{"formula": "a single Cu adatom on Cu(111) with Bi in a quarter of its top layer", "xc": "r2SCAN+rVV10", "remark": "the added element's arrangement is assumed", "ΔE for adatom–surface atom exchange [eV]": -0.703}